Computed values

| Formula | Symmetry | Theory | Result |
|---|---|---|---|
| ZrNiAuAl | P-6m2 | r2SCAN meta-GGA | unscreened plasma energy of free electrons 3.00 eV; least unscreened plasma energy over polarisations 1.80 eV; lowest plasmon 14.76 eV; sunlight absorbed by an opaque piece 51 %; daylight through a 10 nm film 21 %; width of hyperbolic range 0.07 eV |
| AuSn | P21/m | r2SCAN meta-GGA | unscreened plasma energy of free electrons 8.50 eV; least unscreened plasma energy over polarisations 7.95 eV; lowest plasmon 10.53 eV; plasmonic quality −ε1/ε2 at 633 nm 1.4; sunlight absorbed by an opaque piece 18 %; daylight through a 10 nm film 19 % |